Within ωB97M-V//ωB97X-D3(BJ), gaseous Fe(chd)(CO)2 (name: dicarbonyl(1,3-cyclohexadiene)iron) (remark: not checked against measurements; a ground state's spin is unsure) is found to have an adiabatic IP of 6.08 eV and an electron affinity (vertical) of 1.06 eV.

gaseous AsCl2(OEt) (name: dichloro(ethoxy)arsine) was studied in r2SCAN-D4//ωB97X-D3(BJ) (remark: not checked against measurements; the ion is at best metastable), where its adiabatic IP equals 9.61 eV.

gaseous ZrClBr (name: bromochlorozirconium) was studied in B2GP-PLYP-D3(BJ)//ωB97X-D3(BJ) (remark: not checked against measurements), where its adiabatic IP equals 7.17 eV and its electron affinity (vertical) equals 1.36 eV.

Within B2GP-PLYP-D3(BJ)//ωB97X-D3(BJ), gaseous Ni(CO)2 (name: dicarbonylnickel) (remark: this method's mean absolute error is over its lab check's limit; the double hybrid and the other functionals disagree) is found to have an adiabatic IP of 8.99 eV.

gaseous FeCp2 (name: bis(cyclopentadienyl)iron) was studied in ωB97M-V//ωB97X-D3(BJ), where its adiabatic IP equals 6.44 eV.

gaseous C2F5CN (name: pentafluoropropionitrile) was studied in CCSD(T)//ωB97X-D3(BJ) (remark: not checked against measurements; DFT may falsely share the charge between the ion's pieces), where its adiabatic ionization energy (the cation is much stretched) equals 12.56 eV.

Within CCSD(T)//ωB97X-D3(BJ), gaseous IrI3 (name: iridium triiodide) (remark: not checked against measurements; a ground state's spin is unsure) is found to have an adiabatic IP of 8.10 eV and an adiabatic electron affinity (EA_a) of 3.61 eV.

Within B2GP-PLYP-D3(BJ)//ωB97X-D3(BJ), gaseous Fe(NO)2 (name: dinitrosyliron) (remark: not checked against measurements) is found to have an adiabatic IP of 7.97 eV and an electron affinity (vertical) of 1.74 eV.